Calculated properties

* the gas-phase dissociative ionization e⁻ + SiH(NH2) → Si(NH2)⁺ + H + 2 e⁻: r²SCAN-D4//ωB97X-D3(BJ) (remark: not checked against measurements) 0 K thermochemical limit for the reaction 10.08 eV